First-principles data

With r2SCAN, we obtain for a phosphorus self-interstitial in ZB InP (ground-state structure at each charge state q) a transition level ε(0/+1) measured from the VBM of 0.74 eV, a d(E$_{T}$ − E$_{V}$)/dp, +1/0 level of 4 meV/GPa and a shift per unit pressure of the (+1/0) trap depth measured from the conduction band edge, E$_{C}$ − E$_{T}$ of 81 meV/GPa. Calculations on O vacancy near the amorphous HfO$_{2}$/amorphous InGaZn$_{4}$O$_{7}$ interface (interface 2, depth 3.1 Å into a-HfO$_{2}$, CN(Hf) = 3, CN(Zn) = 1) with HISS (remark: one site in one model; a nearby site is lower; a lower state of another sort isn't counted; not converged with the cell's size; a lower structure may be missing; the same calculation in HSE06 missed its lab check) yield a disproportionation energy U_eff for 2 D^q → D^(q+1) + D^(q−1), q = +1 of -0.30 eV. With HSE06 ΔSCF on r2SCAN+rVV10 geometries, we obtain for a Cl atom (in Cl3Hf; bonded to Hf; accepting an H bond from O; one of 3 alike) of the adsorbed product of the step O-H* + HfCl4 → O-HfCl3* + HCl on hydroxylated rutile SnO2(110), with 4.7 terminal OH and 4.7 bridging OH per nm² (adsorption density 0.78 nm⁻²) (remark: not checked against measurements; the product may have lower forms) a Cl 2p3/2 CLS vs. Hf-bonded Cl in gas-phase HfCl$_{4}$ of -2.32 eV. Calculations on WF$_{6}$/a-InGaZnO$_{4}$ with 6.9 surface OH groups per nm² (0.86 intact molecules per nm²) with ωB97M-V//r2SCAN+rVV10 (remark: not checked against measurements; one small patch, and a learned potential made the glass; the surface is metastable, as it has a lower form; a bond of the surface opens) yield an E$_{ad}$ (negative values indicate attraction to the surface) of -2.16 eV. With DD-PBE0 on HSE06 geometries, we obtain for an oxygen divacancy in polar orthorhombic HfO$_{2}$ (space group Pca2$_{1}$, no. 29) (charge -1, spin 1/2, on the O site with 4 Hf at a mean 2.18 Å and the O site with 4 Hf at a mean 2.18 Å, about C1 symmetry, nucleus: Hf with 7 O at 2.03 to 2.26 Å, 3.48 Å from the atom with the most spin) (remark: hardly checked against measurements for such a metal; this charge is never the stable one; the electron may be partly the host's own; the orbital term is left out, and may be large; the isotropic part lacks core polarization) a ¹⁷⁷Hf isotropic hyperfine parameter a$_{iso}$ of 12.3 MHz and a ¹⁷⁷Hf anisotropic hyperfine parameter b (A∥ = a + 2b) of -0.42 MHz. With r2SCAN, we obtain for interstitial O in amorphous In-Ga oxide (In:Ga = 1:2) (at a site where it rests at charge 0 as a peroxide ion, with O bonded to Ga at 1.95 Å, In at 2.36 Å, and O bonded to Ga at 1.91 Å, In at 2.17 Å, Fermi level at the conduction band minimum, against ½O2) (remark: a learned potential made the glass; not checked against measurements, and a related check on crystals missed; one site in one model) a formation energy in charge state 0 of 1.11 eV. Calculations on a chromium atom occupying an indium lattice site in InSb-I with HSE06 (remark: an unsure finite-size correction; spin-orbit coupling matters here, and is left out; less sure for a partly filled d or f shell; this method missed its lab check) yield a transition level ε(-1/0) measured from the VBM of 0.23 eV and a transition level ε(-1/0) measured down from the CBM of 0.13 eV. When InSb (zincblende, F-43m) is measured, the defect level above the valence band is 0.07 eV (for Cr, acceptor). With HSE06, we obtain for a gallium self-interstitial in zinc-blende GaP (charge 0, spin 1/2, about Cs symmetry, nucleus: P with 4 Ga at 2.35 to 2.36 Å, 5.31 Å from the atom with the most spin, mean of 2 alike) (remark: this charge is never the stable one; the state is in doubt; the isotropic part lacks core polarization) an eigenvalue of A(³¹P) closest to zero of 45.4 MHz, a ³¹P A-tensor principal component of second-largest magnitude of 45.5 MHz and a largest-magnitude eigenvalue of A(³¹P) of 57.7 MHz. Calculations on the reaction N2H4* → NH2NH* + H* on Rh(211) precovered with 9.4 NH per nm² (1.07 nm² cell) with harmonic transition-state theory on r2SCAN+rVV10//rev-vdW-DF2 (remark: the same calculation in rev-vdW-DF2 missed its lab check on clean surfaces' barriers; the surface itself rearranges; the slab's lower magnetic state isn't used) yield a log10 k$_{f}$(200 °C) in s⁻¹ of 1.4, a log10 k$_{f}$(300 °C) in s⁻¹ of 3.3, a log10 k$_{f}$(400 °C) in s⁻¹ of 4.6, a common logarithm of the rate constant of the back reaction in s⁻¹ per site, at 300 °C and unit coverages of 0.2 and a log10(reaction probability per collision from the gas) at 300 °C, site blocking by the layer ignored of -5.5. With ωB97M-V//ωB97X-D3(BJ), we obtain for the gas-phase dissociation C2H3F → CH2=CF + H (parent molecule: fluoroethylene) (remark: not checked against measurements) a bond cleavage energy at 0 K of 4.80 eV. Calculations on perovskite-type BaTiO$_{3}$ ((001) film clamped to the lattice of SrMoO3, space group Cm, pseudocubic axes a ≤ b, single domain at 0 K and fixed strain) with r2SCAN+rVV10 with PBEsol's Born charges and ε∞ (remark: this method missed its lab check; the cell is polar, so this may be a frozen ferroelectric's response; r2SCAN+rVV10 missed a lab check of how strain shifts anatase's soft mode) yield a change in out-of-plane polarization from 0 to 1 MV/cm, for the softer sign of the field of 2.49 μC cm⁻² and an energy density ∫E dP on charging to 1 MV/cm in the softer of the two out-of-plane directions of 1.25 J/cm³. Calculations on single Cs atom on freestanding 1H-phase WS$_{2}$ monolayer with two S vacancies on opposite faces at nearest sites (activated state for permeation through the membrane) with r2SCAN+rVV10 yield a deformation energy, E$_{def}$, of the 2D sheet of 7.47 eV.